1. AuK₅Br₄ (C2/m), cell parameters taken from K₅AuCl₄: DFT (PBEsol) frequency of the lowest Γ-point optical mode (negative values denote imaginary frequencies) 38.20 cm^-1, average high-frequency dielectric constant 3.058, directionally averaged long-wavelength refractive index 1.749
2. AuGeSiP₃ (Cm): DFT (PBEsol) frequency of the lowest Γ-point optical mode (negative values denote imaginary frequencies) 34.30 cm^-1
3. HgCd₄SSe₄ (R3m), (0001) biaxial strain, ε = +1.6%: Stillinger-Weber (force field) frequency of the lowest Γ-point optical mode (negative values denote imaginary frequencies) 36.67 cm^-1
4. AsP (P-3m1): vdW-DF-C09 (remark: doubtful: it relaxed to a cell whose proportions differ from the given one's by over 8%) frequency of the lowest Γ-point optical mode (negative values denote imaginary frequencies) 42.38 cm^-1